* BaPd₄Pt in Cmmm, #65: r2SCAN meta-GGA free-carrier plasma energy without interband screening 4.41 eV, smallest principal Drude plasma energy ħω_p 3.59 eV, lowest plasmon energy 7.22 eV, negative of the ratio of the real to the imaginary part of the permittivity at 633 nm 0.32, opaque-surface solar absorptance α_sol 39 %, visible light transmittance of a 10 nm film 25 %
* Ca₃Mg₇Pt₄ in C2/m, #12: r2SCAN meta-GGA free-carrier plasma energy without interband screening 3.93 eV, smallest principal Drude plasma energy ħω_p 3.46 eV, lowest plasmon energy 9.88 eV, negative of the ratio of the real to the imaginary part of the permittivity at 633 nm 0.89, opaque-surface solar absorptance α_sol 30 %, visible light transmittance of a 10 nm film 33 %